Q: What does RPBE//rev-vdW-DF2 give for MoF6(ads) → MoF5(ads) + F(ads) on Mo3Si(110) (Si termination, Cl precoverage 7.4 nm⁻²) (surface cell area 1.35 nm²) (remark: the layer rearranges into a higher form than its reference, and a lower one may exist; any barrier to entering the layer is left out; the top lies below the separated reactants or products)?
A: The E_a,app (from the gas-phase reactant) is 0.44 eV.